crystal, case, method, WBI_min(Co–O_carboxyl), largest Wiberg index of the Co–O bonds to carboxyl donor atoms, Co-N(amine) bond order (Wiberg), smallest WBI between Co and a coordinated water molecule, highest WBI among the Co–H2O bonds
aqueous [Co(C6H6NO6)(H2O)2]⁻, "distorted octahedral, quartet, ligand bound by 1 amine N and 3 carboxyl O; ligand, in any protonation state: nitrilotriacetate", ωB97M-V/SMD//B3LYP-D4 with no outer waters, 0.19, 0.20, 0.16, 0.10, 0.15